Simulation summary

Calculations on FrCsNaSb (P-3m1) with hybrid DFT (HSE06) yield a bulk modulus B_0 of 10 GPa. With EAM (force field), we obtain for Pt3CuAl3 intermetallic (R3m, no. 160) (remark: doubtful: it relaxed to a cell whose proportions differ from the given one's by over 8%) a bulk modulus B_0 of 146 GPa. Calculations on RuCo3Ni3 (R3m) with PET-OMat-S (machine-learned potential) yield a bulk modulus B_0 of 188 GPa. With rVV10, we obtain for C2H6P10S2 (P-1, no. 2) a bulk modulus B_0 of 29 GPa. Calculations on Li3NbS2Se2 (Cmm2, no. 35) with PET-OMat-S (machine-learned potential) yield a bulk modulus B_0 of 10 GPa. With MACE-MPA-0 (machine-learned potential), we obtain for FePdTi2 intermetallic (P4/mmm, no. 123) a bulk modulus B_0 of 159 GPa. Calculations on carbon diselenide (Pa-3, no. 205) with rVV10 yield a bulk modulus B_0 of 10 GPa. With hybrid DFT (HSE06), we obtain for the tungsten silicide W3Si2 (P4/mbm, no. 127) (on the lattice of Nb3Si2) a bulk modulus B_0 of 172 GPa.